Simulation summary

compound & space group & system & method & remark & RMS atomic displacement from lattice sites [angstrom] & maximum principal strain of any cell against the equal-volume ideal crystal, uncertainty up to 2 percentage points [%] \\
\hline
aluminum (Al) & Fm-3m, no. 225 & iridium atoms randomly occupying aluminum lattice sites, N_defects/N_sites = 12.0/100 & GGA-PBEsol & - & 0.13 & 0.6 \\
nickel monosilicide (NiSi) & Pnma, no. 62 & rhodium atoms randomly occupying nickel lattice sites, 12.0 defects per 100 lattice sites, i.e. 24% of the Ni sublattice & GGA-PBEsol & a cell changed shape, which a film might not allow & 0.07 & 3.4 \\
cobalt aluminide (CoAl) & Pm-3m, no. 221 & site-exchange disorder, chemical long-range order 0.91 (1 ordered, 0 random), spin-polarized from a ferromagnetic start & GGA-PBEsol & from only two cells; a cell was relaxed with other moments than it ended with & 0.06 & 0.1 \\
Cu & Fm-3m & randomly placed Ga atoms on Cu sites, 2.9 per 100 lattice sites & GGA-PBEsol & - & 0.02 & 0.7 \\